Computed values

Sc2ZrIr3 (#123); r2SCAN; wavelength (dip in reflectance): 390 nm; reflectance (dip in reflectance): 39 %